{"compound": "Fe5Al8 intermetallic", "space_group": "I-43m", "method": "r2SCAN meta-GGA", "E_f [eV/atom]": -0.21}